Calculated properties

amorphous phase of InGaZnO4 (3 K/ps quench), Ga atom (bonded to 4 O; 3.16 Å from the defect) at interstitial H (charge -1; as H on metal; nearest metals Zn at 1.6 Å, Zn at 1.9 Å, In at 2.5 Å, Zn at 2.7 Å and In at 2.8 Å) / HSE06 on r²SCAN geometries (remark: such values missed their lab check; a learned potential made the glass; usually not the lowest form at this charge; includes a lasting rearrangement of the glass) / C_Q(⁷¹Ga) 11.2 MHz